When Y4Al4O11 (P1) is calculated with DFT-r2SCAN, the E_f is -3.5 eV per atom.
When HgRh2Se4 (Fd-3m) is calculated with DFT-r2SCAN, the E_f is -0.5 eV per atom.